Calculated properties

Ca2SeS in R-3m
functional: r2SCAN
ΔEf: -2.39 eV per atom

In3O4 in Fd-3m
functional: r2SCAN
ΔEf: -1.65 eV per atom

ordered K₀.₅Na₀.₅SnSb in P3m1, no. 156
functional: r²SCAN+rVV10
ΔEf: -0.37 eV per atom

Cs₃CuSe₄Si in Cm, no. 8
functional: r2SCAN
ΔEf: -1.05 eV per atom

B2S3 in Imm2
functional: r2SCAN
ΔEf: -0.42 eV per atom
lab value: B2S3 (phase not stated): formation enthalpy = -252.4 kJ/mol (298 K)

GeO₈Se₂ in P3̄, no. 147
functional: r²SCAN+D4
ΔEf: -0.86 eV per atom

AlCrO₈V₂ in C2/m, no. 12
functional: r²SCAN+U
ΔEf: -2.56 eV per atom

Ba₃Ni₂ in P6̄m2, no. 187
functional: r2SCAN
ΔEf: 0.03 eV per atom

As₂Be₂O₇ in Pmn2₁, no. 31
functional: HSE06
ΔEf: -1.82 eV per atom

Co₃Ge₂Sn in P6/mmm, no. 191
functional: r2SCAN
ΔEf: -0.06 eV per atom

CaO in P63/mmc
functional: r2SCAN
ΔEf: -3.12 eV per atom
lab value: CaO (cubic, Fm-3m): formation enthalpy = -635.5 kJ/mol (293 K)

Ac₂O₇RhY in Cmcm, no. 63
functional: r2SCAN
ΔEf: -2.73 eV per atom

GeNiO₃ in P2₁/c, no. 14
functional: r²SCAN+U
ΔEf: -1.65 eV per atom

Bi₃Rb₂Tl in P3̄m1, no. 164
functional: r²SCAN+rVV10
ΔEf: -0.30 eV per atom

TaVO4 in P42
functional: r²SCAN+U
ΔEf: -2.96 eV per atom

Li2BeGe in F-43m
functional: r²SCAN+rVV10
ΔEf: -0.25 eV per atom

Mg3Sn in Pm-3m
functional: r2SCAN
ΔEf: -0.14 eV per atom

Tl2TiO3 in C2/c
functional: r²SCAN+U
ΔEf: -2.04 eV per atom

beta-Ge₃N₄ in P6₃/m, no. 176
functional: r2SCAN
ΔEf: -0.16 eV per atom
lab value: Ge3N4 (phase not stated): formation enthalpy = -68.2 kJ/mol (298 K)

BiZn(OH)Te₂·5H₂O in Cm, no. 8
functional: optB86b-vdW
ΔEf: -0.90 eV per atom

BiRh₃Sn₂ in P6/mmm, no. 191
functional: r2SCAN
ΔEf: -0.38 eV per atom

CeBi6O12 in P-1
functional: r2SCAN
ΔEf: -1.58 eV per atom

1T-RhTe₂
functional: r2SCAN
ΔEf: -0.43 eV per atom

NbO₂Ti in R3̄m, no. 166
functional: r²SCAN+U
ΔEf: -2.43 eV per atom

OSeTi in P2₁3, no. 198
functional: r²SCAN+U
ΔEf: -2.04 eV per atom

BaCaClP in R3m, no. 160
functional: r²SCAN+rVV10
ΔEf: -1.94 eV per atom

IrPTe in P2₁3, no. 198
functional: r2SCAN
ΔEf: -0.58 eV per atom

RbKPt in Pnma
functional: r²SCAN+rVV10
ΔEf: 0.01 eV per atom

CaGa₂P₂ in R3̄m, no. 166
functional: HSE06+D3
ΔEf: -0.81 eV per atom

Cd₄GaHg₂Li in I4/mcm, no. 140
functional: r2SCAN
ΔEf: -0.06 eV per atom

AgCl₂ITl₂ in Cmmm, no. 65
functional: r2SCAN
ΔEf: -0.86 eV per atom

NaO₉Sr₂Ta₃ in P3̄c1, no. 165
functional: r2SCAN
ΔEf: -3.08 eV per atom